Computed values

Formula	Space group	Case	Functional	Remark	Result
Al11O15N	P1	aluminum antisite on the nitrogen site	HSE06	-	transition level ε(0/+) measured from the VBM 4.94 eV; transition level ε(0/+) measured down from the CBM 1.01 eV; transition level ε(−/0) measured from the VBM 5.68 eV; transition level ε(−/0) measured down from the CBM 0.27 eV; transition level ε(2−/−) measured from the VBM 5.77 eV; transition level ε(2−/−) measured down from the CBM 0.18 eV
Ca2Zr3O8	C2/m	Ca vacancy	HSE06	further charges may be stable	transition level ε(2−/3+) measured from the VBM 1.29 eV; transition level ε(2−/3+) measured down from the CBM 4.11 eV